Computed values

At the MS-PBEl level, a (1 0 0) slab of HfFeP (Pnma, No. 62) (d_slab = 15.5 Å) (remark: doubtful: it includes the strain energy of another functional's geometry) shows a surface energy per unit area of 2.46 J/m^2.

At the PET-OMAD-S (machine-learned potential) level, a (1 1 0) slab of BaSrPdAg (F-43m, No. 216) (d_slab = 8.1 Å) shows a surface energy per unit area of 0.45 J/m^2.

According to r²SCAN, a (0 1 0) slab of Cd2HgTe3 (Imm2, No. 44) (d_slab = 13.8 Å) has a surface energy per unit area of 0.26 J/m^2.

According to PET-OMat-S (machine-learned potential), the (010) surface of orthorhombic ZnSnN2 (Pna21) (10.1 Å film) has a surface energy per unit area of 1.36 J/m^2.

According to optB86b-vdW+SOC, a (1 1 0) slab of MnPdAl2 (P4/mmm, No. 123) (d_slab = 4.0 Å) (remark: doubtful: it includes the strain energy of another functional's geometry) has a surface energy per unit area of 1.81 J/m^2.

According to SevenNet-0 (machine-learned potential), a (1 0 0) slab of Ba3IrO7 (P4/mbm, No. 127) (d_slab = 7.8 Å) has a surface energy per unit area of 0.28 J/m^2.

At the GGA-PBEsol level, a (0 1 0) slab of MnNi5 (Cmmm, No. 65) (d_slab = 20.9 Å) shows a surface energy per unit area of 2.66 J/m^2.

According to r²SCAN+rVV10, a (1 1 0) slab of Hf2TaIr (P4/mmm, No. 123) (d_slab = 9.2 Å) has a surface energy per unit area of 2.31 J/m^2.

According to HISS, a (11-20) slab of AlSnO3 (P-31m, No. 162) (d_slab = 5.0 Å) (remark: doubtful: it includes the strain energy of another functional's geometry) has a surface energy per unit area of 1.11 J/m^2.

At the SevenNet-l3i5 (machine-learned potential) level, a (11-20) slab of Nb2V2CN3 (P3m1, No. 156) (d_slab = 5.8 Å) shows a surface energy per unit area of 2.13 J/m^2.

According to PET-OMat-S (machine-learned potential), a (1 0 0) slab of Ni3Cu (Imm2, No. 44) (d_slab = 6.1 Å) has a surface energy per unit area of 2.24 J/m^2.

At the rev-vdW-DF2 level, a (10-10) slab of LaScCu4 (P6/mmm, No. 191) (d_slab = 7.3 Å) (remark: doubtful: it includes the strain energy of another functional's geometry) shows a surface energy per unit area of 1.40 J/m^2.

According to r²SCAN, a (10-11) slab of Ir3Rh3Pt (R-3, No. 148) (d_slab = 11.2 Å) has a surface energy per unit area of 2.74 J/m^2.

At the GGA-PBEsol level, the (010) surface of Pd2In (Pnma) (10.4 Å film) shows a surface energy per unit area of 1.45 J/m^2.

According to MACE-MPA-0 (machine-learned potential), a (1 1 0) slab of Sc5RhGa4 (P4/mmm, No. 123) (d_slab = 4.7 Å) has a surface energy per unit area of 1.16 J/m^2.

At the EAM (force field) level, a (10-10) slab of Ti2Ni3Cu3 (R32, No. 155) (d_slab = 7.8 Å) shows a surface energy per unit area of 1.53 J/m^2.